Computed values

NbRh2Hg (#139), (001) biaxial strain, ε = +2% / DFT-LDA / near-Fermi-level density of states (DOS, window half-width ≈ 0.2 eV): 0.423 states/eV per atom / avg. Fermi velocity vF: 5.329 10⁵ m/s / strain energy Es: 8.858 meV atom⁻¹ / mean in-plane stress σ∥ (positive = tensile): 4.479 GPa
Pb2SiGe3 (#8), under 6 GPa pressure / AM05 / near-Fermi-level density of states (DOS, window half-width ≈ 0.2 eV): 0.081 states/eV per atom
YNi2B2C (I4/mmm), +2.4% biaxial strain in the (100) plane, other dimensions held / DFT-LDA / near-Fermi-level density of states (DOS, window half-width ≈ 0.2 eV): 0.539 states/eV per atom
Cd4ZnSe5 (#166) / OFR2 / near-Fermi-level density of states (DOS, window half-width ≈ 0.2 eV): 0.297 states/eV per atom
SrMgAgSn2 (#119), uniaxial [001] strain of -1.5% / AM05 / near-Fermi-level density of states (DOS, window half-width ≈ 0.2 eV): 0.217 states/eV per atom / strain energy Es: 1.476 meV atom⁻¹ / σ (uniaxial, tension positive): -1.209 GPa
TiTaCu2 (P2/m) / SG4 / near-Fermi-level density of states (DOS, window half-width ≈ 0.2 eV): 0.765 states/eV per atom / avg. Fermi velocity vF: 3.951 10⁵ m/s
Sr2IrGaN (#123) / DFT (PBEsol) / near-Fermi-level density of states (DOS, window half-width ≈ 0.2 eV): 0.556 states/eV per atom / Hill-averaged shear modulus GH: 33.24 GPa / modulus of elasticity (Hill average): 86.86 GPa / single-crystal elastic constant C11: 114.7 GPa / single-crystal elastic constant C12: 13.44 GPa / single-crystal elastic constant C13: 43.18 GPa
Si5C (#44), under 6 GPa pressure / HSE12s / near-Fermi-level density of states (DOS, window half-width ≈ 0.2 eV): 0.027 states/eV per atom